DFT results

According to one-shot HSE06 on r²SCAN+rVV10 orbitals and geometries, a free-standing (100) film of 6 cation layers cut from antipolar orthorhombic (Pbca) Hf0.5Zr0.5O2 (indexed on a 10.0 × 5.2 × 5.1 Å cell, Hf and Zr in alternate planes, at +1.5% biaxial strain, bare) (remark: not checked against measurements) has a surface energy γ (mean of both faces, relative to the equally strained crystal) of 1.75 J m-2, an energy difference ΔE relative to the undeformed monoclinic (P21/c) bulk crystal of 575.0 meV per cation and an energy of the equally strained parent crystal relative to the unstrained bulk monoclinic (P21/c) phase of 77.5 meV per cation. According to PBEsol on r²SCAN+rVV10 geometries, a theta-Al₂O₃ (100) slab model (space group C2/m, 6 cation layers, no substrate) (indexed on a 11.8 × 2.9 × 5.6 Å cell, 2×1 cell, with 1 NH3 taken up on each face per 33 Å² cell) (remark: not checked against measurements) has a surface energy γ (mean of both faces, relative to the crystal and free NH3 at 0 K) of 0.32 J m-2, a ΔE vs. bulk α phase (R3̄c) + free NH₃ at 0 K of 148.7 meV per cation, an energy of the crystal that it was cut from relative to the bulk α (corundum, R-3c) phase of 94.7 meV per cation and an adsorption energy per NH₃ relative to the bare film (negative if favorable) of -0.837 eV.